an extra Ge atom in phosphosilicate glass with one P to eight Si, Fermi level at mid-gap
functional: r2SCAN
remark: not checked against measurements; the glass is a bond-switching model; no lower charge was tried
most stable charge state: 0.00 e

additional Sc atom in porous low-k organosilicate (SiCOH) containing two CH3 groups for every three Si, Fermi level at mid-gap
functional: r2SCAN+rVV10 on r2SCAN geometries
remark: not checked against measurements; the glass is a bond-switching model; a higher charge may be more stable
most stable charge state: 1 e

amorphous As2Se3 with one added Co atom, Fermi level at mid-gap
functional: HSE06 on r2SCAN geometries
remark: the same calculation in r2SCAN missed its lab check; a learned potential made the glass; the guest binds to a flaw of the glass in some cells; this method may prefer other sites
most stable charge state: 0.00 e

OZn (P63mc), Al substituting for Zn at an a-type threading edge dislocation (TED), Burgers vector 1/3⟨11-20⟩, line along [0001], glide plane (1-100), core structure: 8 ring, one defect per 10.4 Å of line
functional: HSE06 on r2SCAN geometries
remark: not checked against measurements
equilibrium charge state q at the dislocation core for EF = E_VBM + Eg/2: 1 e
ground-state charge of the defect in bulk material away from the dislocation, EF at the middle of the band gap: 1 e

CSi (F-43m), P_C at the C core of the Lomer edge dislocation, Burgers vector 1/2⟨110⟩, line along ⟨110⟩, glide plane (001), core structure: 5/7 ring, one defect per 12.3 Å of line
functional: HSE06 on r2SCAN geometries
remark: not checked against measurements; the crystal between the cell's cores is strongly sheared
equilibrium charge state q at the dislocation core for EF = E_VBM + Eg/2: 1 e
ground-state charge of the defect in bulk material away from the dislocation, EF at the middle of the band gap: 1 e

InP (F-43m), beryllium interstitial at the In-core 90-degree Shockley partial, Burgers vector 1/6⟨112⟩, line along ⟨110⟩, glide plane (111), core structure: glide set, with the double-period reconstruction, one defect per 16.7 Å of line
functional: HSE06 on r2SCAN geometries
remark: not checked against measurements
lowest-formation-energy charge state in the dislocation core, EF − EV = 64% of Eg: 2 e
lowest-formation-energy charge state in the bulk crystal, EF − EV = 64% of Eg: 2 e

Ge (Fd-3m), Se on Ge's site at the perfect screw dislocation, Burgers vector 1/2⟨110⟩, line along ⟨110⟩, core structure: glide set, reconstructed with a double period, one defect per 16.1 Å of line
functional: HSE06 on r2SCAN geometries
remark: not checked against measurements; an electronic state is unsure
lowest-formation-energy charge state in the dislocation core, EF − EV = 48% of Eg: 0.00 e
lowest-formation-energy charge state in the bulk crystal, EF − EV = 48% of Eg: 1 e
Fermi level above the bulk VBM at which the defect in the bulk changes between charge states +2 and +1: 0.35 eV
Fermi level above the bulk VBM at which the defect in the bulk changes between charge states +1 and 0: 0.64 eV

an extra Co atom in amorphous silicon oxycarbide with 9% C and no H, Fermi level at mid-gap
functional: PBEsol on r2SCAN geometries
remark: not checked against measurements; the glass is a bond-switching model; an electronic state is unsure; this method may prefer other sites
most stable charge state: 0.00 e

amorphous Al2SiO5 with one added Ir atom, Fermi level at mid-gap
functional: r2SCAN+rVV10 on r2SCAN geometries
remark: not checked against measurements; a learned potential made the glass
most stable charge state: 0.00 e

amorphous Si2N2O with one added Cs atom, Fermi level at mid-gap
functional: DD-PBE0 on r2SCAN geometries
remark: not checked against measurements; a learned potential made the glass; the guest binds to a flaw of the glass in some cells
most stable charge state: 1 e

AlN (P63mc), C on Al's site at the threading mixed (a+c) dislocation, Burgers vector 1/3⟨11-23⟩, line along [0001], glide plane (1-100), lowest core structure found, one defect per 10.0 Å of line
functional: HSE06 on r2SCAN geometries
remark: not checked against measurements
equilibrium charge state q at the dislocation core for EF = E_VBM + Eg/2: 1 e
ground-state charge of the defect in bulk material away from the dislocation, EF at the middle of the band gap: 1 e
+1/-1 charge-state transition energy at the dislocation core, referenced to the bulk valence band edge: 3.60 eV
Fermi level above the bulk VBM at which the defect in the bulk changes between charge states +1 and 0: 3.95 eV
Fermi level above the bulk VBM at which the defect in the bulk changes between charge states 0 and -1: 3.99 eV

amorphous Al2O3 with one added Tl atom, Fermi level at mid-gap
functional: HSE06 on r2SCAN geometries
remark: not checked against measurements; a learned potential made the glass
most stable charge state: 1 e

SeZn (F-43m), iron on the zinc site at the undissociated screw dislocation, Burgers vector 1/2⟨110⟩, line along ⟨110⟩, lowest core structure found, one defect per 16.0 Å of line
functional: HSE06 on r2SCAN geometries
remark: not checked against measurements
equilibrium charge state q at the dislocation core for EF = E_VBM + Eg/2: 0.00 e
ground-state charge of the defect in bulk material away from the dislocation, EF at the middle of the band gap: 0.00 e
+1/0 charge-state transition energy at the dislocation core, referenced to the bulk valence band edge: 0.41 eV
Fermi level above the bulk VBM at which the defect in the bulk changes between charge states +1 and 0: 0.30 eV

amorphous HfSiO4 with one added Li atom, Fermi level at mid-gap
functional: PBEsol on r2SCAN geometries
remark: not checked against measurements; a learned potential made the glass
most stable charge state: 1 e

amorphous Si4O5N2 with one added Co atom, Fermi level at mid-gap
functional: PBEsol on r2SCAN geometries
remark: not checked against measurements; a learned potential made the glass; charge or spin leaves the guest in some cells
most stable charge state: 0.00 e

amorphous HfO2 with one added Au atom, Fermi level at mid-gap
functional: DD-PBE0 on r2SCAN geometries
remark: not checked against measurements; a learned potential made the glass
most stable charge state: 1 e

amorphous La2O3 with one added Sc atom, Fermi level at mid-gap
functional: HSE06 on r2SCAN geometries
remark: not checked against measurements; a learned potential made the glass; this method may prefer other sites
most stable charge state: 3 e

amorphous HfAl2O5 with one added Na atom, Fermi level at mid-gap
functional: HSE06 on r2SCAN geometries
remark: not checked against measurements; a learned potential made the glass
most stable charge state: 1 e

densified a-SiO2 with one extra Ni atom, Fermi level at mid-gap
functional: PBEsol on r2SCAN geometries
remark: not checked against measurements; the glass is a bond-switching model
most stable charge state: 1 e

amorphous Y2O3 with one added Mg atom, Fermi level at mid-gap
functional: r2SCAN
remark: not checked against measurements; a learned potential made the glass
most stable charge state: 2 e

an extra Rh atom in amorphous GeS2, Fermi level at mid-gap
functional: r2SCAN+rVV10 on r2SCAN geometries
remark: not checked against measurements; a learned potential made the glass; no lower charge was tried; the guest binds to a flaw of the glass in some cells
most stable charge state: -1 e

amorphous TiSi2O6 with one added Co atom, Fermi level at mid-gap
functional: PBEsol on r2SCAN geometries
remark: not checked against measurements; a learned potential made the glass
most stable charge state: 2 e

an extra Cs atom in porous organosilicate glass (SiCOH) with two methyl groups to three Si, Fermi level at mid-gap
functional: r2SCAN
remark: not checked against measurements; the glass is a bond-switching model
most stable charge state: 1 e

extra Rh atom in amorphous sp²-bonded BN, Fermi level at mid-gap
functional: PBEsol on r2SCAN geometries
remark: not checked against measurements; the glass is a bond-switching model; no lower charge was tried
most stable charge state: -1 e